Simulation summary

- 2H-SiGe, +1% (0001) biaxial strain: PBEsol theoretical E_gap 0.23 eV [experiment: Si0.5Ge0.5 (alloy, amorphous): optical gap 1.43 eV (film, hydrogenated a-Si,Ge:H, about 50 at.% Ge, magnetron sputtered, Tauc plot)]
- Ga₄TeSe₃ in #156, under uniaxial strain of -2.4% in the [11-20] direction: vdW-DF-cx electron band mass 0.10 m_e
- Sr₂TiRuO₆ in #87, +2.4% (001) biaxial strain: SevenNet-0 (machine-learned potential) average volume per atom 12.7 Å3/atom
- WMo₃N₄ in #187: r2SCAN average volume per atom 10.0 Å3/atom
- Hf5ZrN6 in P2/m: r2SCAN unit-cell parameter a 5.551 Å, cell parameter along the b axis 3.194 Å, length of lattice vector c 7.840 Å, volumetric mass density 12.76 g/cm3, ⟨dNN⟩ 2.242 Å, β (conventional cell) 90.11 degrees
- Ba3ZrTi2O9 in P4/mmm, -2.4% biaxial strain in the (001) plane: PBEsol electron band mass 0.60 m_e
- Ga₃V₃N₈ in #174, under uniaxial strain of -1.5% in the [0001] direction: PBEsol strain energy Es 2.215 meV atom⁻¹, tension-positive uniaxial stress -3.437 GPa
- Ti2Fe4SnC in P4/mmm: PBEsol average volume per atom 11.4 Å3/atom
- CoAgSi₂ in #26, -3% biaxial strain parallel to (100), zero out-of-plane strain: LDA electronic DOS in a window of about ±0.2 eV centered on the Fermi energy 0.332 states/eV per atom
- Fe₈Co₇Ni in #123, -1% (001) biaxial strain: EAM (force field) strain energy Es 0.834 meV atom⁻¹, mean in-plane stress (negative in compression) -1.157 GPa
- Ga₂BAs₃ in #44: PBEsol theoretical minimum direct energy gap 0.520 eV
- PbSnSTe in #160: PBEsol average volume per atom 28.2 Å3/atom
- MgGe₂O₄ in #74: MACE-MPA-0 (machine-learned potential) bulk modulus B 104 GPa
- GaP in R-3m, -1% biaxial strain in the (11-20) plane: PBEsol harmonic mean of the directional hole effective masses 0.223 m_e, strain energy Es 2.331 meV atom⁻¹, mean in-plane stress (negative in compression) -1.868 GPa [experiment: unstrained GaP (F-43m): hole mass 0.5 m_e (298 K)]
- Sb₂AlAs₃ in #156: PBE (remark: without LO-TO splitting) highest phonon wavenumber at q = 0 (without LO–TO splitting) 385 cm-1
- ZnS in P63mc, +3.38% shear strain between [1-100] and [0001]: PBE theoretical E_gap 1.96 eV [experiment: unstrained ZnS (phase not stated): band gap 3.54 eV (300 K, direct)]